At the PBE0@PBE level, Zr2HfO6 (Immm) shows a computed band gap of 6.2 eV.